Simulation summary

crystal  space group  case  theory  remark  result
CdHgZn3S5  R3m  -  GGA-PBEsol  -  volume per atom 21.4 Å3/atom
NbTiWSi₆  P2  -  optB88-vdW  doubtful: it includes the strain energy of another functional's geometry  heat of formation -0.35 eV atom⁻¹
SbAl₃As₄  P3m1  -  rev-vdW-DF2  without LO-TO splitting  highest Γ-point phonon frequency 350 cm-1
TiNb₂Mn₃  P4/mmm  -  r²SCAN  -  heat of formation -0.04 eV atom⁻¹
Ga3In2Bi5  I-4m2  +1.6% biaxial strain in the (100) plane  HSE  -  volume per atom 35.3 Å3/atom
TiPtNi₂  Cmcm  -  SevenNet-0 (machine-learned potential)  -  heat of formation -0.66 eV atom⁻¹
BeGaAlTe4  I-4  +0.8% biaxial strain in the (001) plane  HSE  -  volume per atom 29.1 Å3/atom
HfTi2N2  Immm  -  PET-MAD-S 1.6 (machine-learned potential)  without LO-TO splitting  highest Γ-point phonon frequency 579 cm-1
Sn₃GeS₂Se₆  P3m1  +0.8% (0001) biaxial strain  r2SCAN+D3(BJ)  -  calculated minimum direct band gap 0.719 eV
SrLaAg₂Sb₂  P3̄m1  in the SrLaPd₂Sb₂ lattice  HSE  -  D(E) averaged from about 0.2 eV below to about 0.2 eV above EF 0.305 states/eV per atom
TiPdS₂  R3̄m  -  PET-OMat-S (machine-learned potential)  -  Voigt–Reuss–Hill shear modulus 30.82 GPa; Young's modulus E in the Hill approximation 81.69 GPa; elastic modulus C11 102.7 GPa; elastic modulus C12 22.87 GPa; elastic modulus C13 66.35 GPa; elastic modulus C33 321.1 GPa
Y₄CuZn  P4/mmm  -  HSE  without LO-TO splitting  highest Γ-point phonon frequency 155 cm-1
AgAlO₂  P3m1  -  r2SCAN+D3(BJ)  -  lowest ω_opt(Γ) (< 0 if imaginary) -41.60 cm-1; relative permittivity εr (electronic contribution, averaged over directions) 4.992; zero-frequency electronic refractive index (directional average) 2.234; optical anisotropy Δn (ne − no) 0.115
Cs₄AuCuAs₂  C2/m  -  r²SCAN  -  lowest ω_opt(Γ) (< 0 if imaginary) 34.05 cm-1
LaCo₂PtAl₂  Cccm  -  r²SCAN  -  B0 140 GPa
MoSnO₂  C2/m  -  LDA+U  -  magnetization M 0.00 μ_B/atom
KTaO3  Pm-3m  +2.4% shear strain between [001] and [110]  PET-OMat-S (machine-learned potential)  -  lowest ω_opt(Γ) (< 0 if imaginary) -46.18 cm-1
MgI₂  R3̄m  -  r2SCAN+D3(BJ)  -  lowest ω_opt(Γ) (< 0 if imaginary) 65.06 cm-1
Ru₅Al  P6̄2m  -  GGA-PBEsol  -  volume per atom 13.4 Å3/atom
Y₂ZnTiO₆  R3̄  -  r2SCAN+D3(BJ)-ATM  -  volume per atom 11.5 Å3/atom
SrP  C2/m  -  HSE  -  heat of formation -0.92 eV atom⁻¹
AgPdO₂  Pmmm  -  WC  -  D(E) averaged from about 0.2 eV below to about 0.2 eV above EF 0.426 states/eV per atom; mean Fermi velocity ⟨vF⟩ 3.289 10⁵ m/s
LiInP  P3̄m1  -  GGA-PBEsol  -  elastic modulus C13 26.99 GPa; elastic modulus C33 100.4 GPa; elastic modulus C44 30.78 GPa; polycrystalline Poisson's ratio ν (Hill average) 0.231; speed of sound (longitudinal, polycrystalline) 4.808 km/s; speed of sound (shear waves, polycrystal) 2.843 km/s
Zr₂TaRu₆Sn₃  Cmmm  -  GGA-PBEsol  -  volume per atom 16.4 Å3/atom
CaReF₆  R3̄  +1% (112̄0) biaxial strain  PET-OMat-S (machine-learned potential)  without LO-TO splitting  highest Γ-point phonon frequency 638 cm-1
In₃AlAs₃Sb  Pmm2  -  DFT-LDA  -  heat of formation -0.22 eV atom⁻¹
PbLaLiSeTe2  Cmcm  -  r²SCAN  without LO-TO splitting  highest Γ-point phonon frequency 344 cm-1
BaAuPb3  I4mm  on the lattice of BaAuIn3  r²SCAN  -  average distance from each atom to its closest neighbor 2.928 Å; mean first-shell distance at the Pb site 2.947 Å
RbScPH  P6₃mc  -  mBEEF  -  volume per atom 26.9 Å3/atom
PbSbO₂I  P2₁/m  -  SevenNet-0+D3(BJ) (machine-learned potential)  doubtful: it relaxed to a cell whose proportions differ from the given one's by over 8%  volume per atom 23.4 Å3/atom
Y₄Te₃  R3̄m  -  HSEsol  -  D(E) averaged from about 0.2 eV below to about 0.2 eV above EF 0.464 states/eV per atom
InBiTe₂  R3m  -  MACE-MPA-0 (machine-learned potential)  -  volume per atom 35.8 Å3/atom